Simulation summary

SnZnO2 (space group P4mm); r2SCAN+rVV10; average electron effective mass: 0.49 m_0
Pb2HfTiO6 (space group Pmm2); PBE (remark: doubtful); average electron effective mass: 1.18 m_0
ordered W0.5Mo0.5O3 (space group P4cc), (001) biaxial strain, ε = -1.5%; r2SCAN (remark: doubtful); average electron effective mass: 0.30 m_0
HfSiC2 (space group P63mc); PBEsol; average electron effective mass: 0.51 m_0